Computed values

[r2SCAN] Ag1 Al2 C1 Ga1(01-15) surface (space group R-3m, No. 166): surface energy σ = 1.01 J m⁻²
[r2SCAN+rVV10, against HSE06's band edges] Al2 S1 Te2 (space group Imm2, No. 44), Zn replacing Al: zinc acceptor depth relative to the valence band edge = 0.70 eV, depth of the defect's deepest level from the nearer band edge = 0.70 eV
[r2SCAN] Al1 Ru2 Sc1(311) surface (space group Fm-3m, No. 225): surface energy σ = 2.08 J m⁻²
[HSE06] Ca1 Cd1 Mg1 Te3 (space group Cc, No. 9): calculated VBM–CBM gap = 2.90 eV